1. (100) silicon with a 2×1 dimer reconstruction and every dimer atom singly F-terminated, etch step (*Si)2(*SiF)Si• + CH2F2(g) → (*Si)2(*SiF)SiF + CH2F(g) (the dangling bond taking F from CH2F2), 1.18 nm² cell: r2SCAN+rVV10 (remark: not checked against measurements) energy change on adsorption of the intact reactant (negative if bound) -0.46 eV, E(separated products) − E(separated reactants) -0.56 eV, energy of the adsorbed products relative to the separated reactants -0.96 eV, desorption energy of the gas-phase product 0.40 eV
2. amorphous SiO2 with 4.1 OH per nm², etch step (*O)3SiF + H2(g) → (*O)2SiHF + *OH (H2 breaking the Si-O back bond), at the Si that starts bonded to F at 1.58, O at 1.60, O at 1.61 and O at 1.63 Å, whose 1.63 Å bond breaks, 1.45 nm² cell: rev-vdW-DF2//r2SCAN+rVV10 (remark: not checked against measurements; one patch of a glass that a learned potential made; one site of one small amorphous model; the reference surface relaxed to a lower form; the surface is metastable, as it has a lower form) energy change on adsorption of the intact reactant (negative if bound) -0.07 eV, E(product) − E(separated reactants) 0.10 eV